PBE0-D3(BJ)//ωB97X-D3(BJ) gives the reaction WO(OH)(g) + e⁻ → WO⁻(g) + OH(g) (remark: not checked against measurements) an E_th (thermochemical, 0 K) of 3.94 eV.
transition-state theory on optB88-vdW//r²SCAN+rVV10 gives MoCl5 adsorbed on a full inhibitor layer of 1,2,4-triazole (bound by triazole + NH2* → C2H2N3* + NH3; 3.4 per nm²) on amorphous Si3N4 with 4.3×10¹⁴ cm⁻² NH2 and 4.3×10¹⁴ cm⁻² NH (1.16 nm² cell) (remark: not checked against measurements; one patch of a glass that a learned potential made; the slab has a lower form; with estimated vibrations) an Arrhenius activation energy of molecular desorption at 400 °C of 1.52 eV, a decadic logarithm of the molecular desorption rate constant in s⁻¹ at 250 °C of 4.4, a decadic logarithm of the molecular desorption rate constant in s⁻¹ at 400 °C of 7.7 and a decadic logarithm of the molecular desorption rate constant in s⁻¹ at 550 °C of 9.7.
B2GP-PLYP-D3(BJ)//ωB97X-D3(BJ) predicts that the gas-phase dissociative electron attachment e⁻ + In(OMe)3 → In(OMe)2⁻ + OCH3 (remark: not checked against measurements) has an E_th (thermochemical, 0 K) of 0.27 eV.
RPBE//rev-vdW-DF2 gives the reaction Ru(C2H5)Cp(CO)2* → Ru(C2H5)Cp(CO)* + CO* on Ru(0001) precovered with 5.0 C2H5 per nm² (1.59 nm² cell) (remark: the layer rearranges into a higher form than its reference, and a lower one may exist; the search may have missed a lower arrangement of the layer; it binds differently on the clean surface) a change in transition-state energy from the clean surface, with both energies relative to the gas of 3.52 eV.
r2SCAN gives an O atom (bonded to 1 Ga and 2 Zn; 2.93 Å from the defect) at interstitial H (charge -1; as H on metal; nearest metals Zn at 1.7 Å, Ga at 1.9 Å, Ga at 2.5 Å, Ga at 2.8 Å and Zn at 3.1 Å) in amorphous In-Ga-Zn-O (In:Ga:Zn = 1:2:1) (remark: not checked against measurements; a learned potential made the glass; usually not the lowest form at this charge; includes a lasting rearrangement of the glass; without the cell's charged background, about 0.2 eV higher per unit of positive charge; with the core hole its sign may differ) an O 1s XPS binding energy shift (initial-state approximation) referenced to the mean of all O sites in the defect-free film of -0.36 eV and an initial-state ΔBE(O 1s) vs. the same atom without the defect of -0.11 eV.
r²SCAN+rVV10 gives polar o-phase (Pca21) ZrO2 containing uncompensated O vacancies at a site concentration of 1.56% ((001) film at -2% biaxial strain, Zr32O63 cell) an ECN(Zr) of 6.7, an average bond length of Zr of 2.129 Å, an ECN(O) of 3.4 and an average bond length of O of 2.127 Å.
LAK + Boltzmann transport with a constant mean free path gives RbC8 in Fddd (r2SCAN structure, axes a < b < c) (remark: the same calculation in r2SCAN missed its lab check; so anisotropic that a polycrystal's value can lie far from the mean) an ordinary Hall coefficient for B ∥ a and ω_cτ ≪ 1 at 295 K (R_H < 0 for electrons) of -11.5 ×10⁻¹⁰ m³/C, an ordinary Hall coefficient R_0 at 295 K in a weak field parallel to b (negative for electron-like carriers) of 2.35 ×10⁻¹⁰ m³/C, a low-field ordinary R_H (295 K, H ∥ c) of 1.06 ×10⁻¹⁰ m³/C and an orientationally averaged weak-field ordinary Hall coefficient at 295 K of -2.71 ×10⁻¹⁰ m³/C.
transition-state theory on r²SCAN+rVV10 with PBEsol's prefactor predicts that a single adatom of Ru on Cu(100) with one quarter of its top-layer sites taken by Cr (remark: not checked against measurements; functionals disagree on its spin; the added element's arrangement is assumed; the prefactor is assumed, and may be tenfold off) has a per-path rate constant for adatom exchange with a surface atom at 25 °C of 2.7 s⁻¹, a per-path rate constant for adatom exchange with a surface atom at 100 °C of 760 s⁻¹, a per-path rate constant for adatom exchange with a surface atom at 250 °C of 480000 s⁻¹ and a per-path rate constant for adatom exchange with a surface atom at 400 °C of 1.7e+07 s⁻¹.
optB88-vdW//rev-vdW-DF2 gives CH3OH adsorbed on Pt(111) (remark: the same calculation in rev-vdW-DF2 missed its lab check) an adsorption energy (negative values indicate binding) of -0.61 eV and a formation energy w.r.t. CH4(g) + H2O(g) + H2(g) of 0.54 eV.
HSE06 + Boltzmann transport with a constant relaxation time predicts that B2 LaAg (r2SCAN structure) (remark: the same calculation in r2SCAN missed its lab check on Hall coefficients for a constant mean free path; the lattice has imaginary phonons at 295 K in one or more functionals) has an ordinary Hall coefficient R_0 in the weak-field limit at 295 K (negative for electron-like carriers) of 1.44 ×10⁻¹⁰ m³/C.
ωB97M-V//ωB97X-D3(BJ) predicts that the gas-phase dissociation TeMe(CF3)⁺ → TeMe⁺ + CF3 (remark: not checked against measurements) has a ΔE_diss(0 K) of 2.01 eV.
rev-vdW-DF2//r²SCAN+rVV10 gives HNMe2 adsorbed on α-cristobalite SiO2(101) with 2.4 OSiMe3 and 2.4 OH per nm² (coverage 0.61 per nm², intact) (remark: not checked against measurements; distant slab atoms move, so it may depend on the cell's size; one of several forms of this termination) an E_ads (negative for stable adsorption) of -0.65 eV.